First-principles data

- magnesium oxide, H-Ga pair (H(i)–Ga(Mg)), charge -1, spin 1/2, about C3v symmetry, nucleus: Mg with 6 O at 1.94 to 2.13 Å, 4.21 Å from the atom with the most spin, mean of 3 alike: PBEsol on HSE06 geometries (remark: this charge is never the stable one; the isotropic part lacks core polarization) isotropic ²⁵Mg hyperfine coupling a -3.63 MHz, axial ²⁵Mg hyperfine coupling b (A∥ = a + 2b) -0.12 MHz